Calculated properties

Crystal  Space group  System  Functional  Result
intermetallic FeCo3Ni  Cm, no. 8  -2.25% biaxial strain parallel to (001)  PET-OMat-S (machine-learned potential)  energy relative to the unstrained cell 10.06 meV/atom; mean in-plane stress, positive in tension -6.660 GPa
Si6GeC5  P31m, no. 157  +3% uniaxial strain parallel to [11-20]  DFT (r2SCAN)  mean electron effective mass 0.32 m_e